Simulation summary

formula, system, theory, remark, adsorption energy (negative if bound) [eV]
SiH3(NMe2) adsorbed on amorphous SiO2 with 4.1 Si-CH3 per nm², "molecular adsorbate, areal density 0.69 nm⁻²", rev-vdW-DF2//r²SCAN+rVV10, "not checked against measurements; one small patch, and a learned potential made the glass", -0.51